Simulation summary

Q: What does MACE-MPA-0 (machine-learned potential) give for ordered GaAs$_{0.5}$Sb$_{0.5}$ (space group #160) ((10$\bar{1}$0) biaxial strain, ε = +2%)?
A: The volume is 27.4 Å³ per atom.

Q: What does r2SCAN give for InB$_{3}$N$_{3}$P (space group #38) (under 6 GPa)?
A: The volume is 12.8 Å³ per atom.